InCuBaP2 (space group I-4m2) was studied in DFT-HSE06, where its calculated minimum vertical gap between the valence and conduction bands equals 0.97 eV. AgTl2SbTe4 (space group I-42m) was studied in DFT-HSE06, where its calculated minimum vertical gap between the valence and conduction bands equals 0.32 eV.